When GdBr2I in Cmcm, No. 63 is calculated with HSE, the maximum local spin moment is 6.876 μ_B.
When calcium iron oxide (CaFeO4) in I-4, No. 82 (on the lattice of CaRuO4) is calculated with MS-PBEl, the maximum local spin moment is 1.149 μ_B.
We ran r²SCAN on NiP2O6 in C2/m, No. 12 (on the lattice of NiV2O6) (remark: doubtful: it relaxed to a cell whose proportions differ from the given one's by over 8%) and found that its maximum local spin moment is 1.725 μ_B.
We ran HSE on AuMnO2 in C2/m (remark: not the ground state) and found that its maximum local spin moment is 3.546 μ_B.